When an unsupported ultrathin film of rutile-phase TiO2 (P42/mnm) consisting of 6 cation planes parallel to (110) (2×1 cell, bare, 1 Ba and 1 V_O per 38 Å² cell with Ba substituted for Ti, dopants in the middle layers) is calculated with one-shot HSE06 on r2SCAN+rVV10 orbitals and geometries (remark: not checked against measurements), the solution energy (taking up rock-salt BaO and giving off rutile TiO2) is 1.024 eV per Ba.